Simulation summary

Compound, Symmetry, Theory, ΔEf [eV atom⁻¹]
Ga₃SiTe₂, "R3m, #160", r²SCAN+D4, -0.2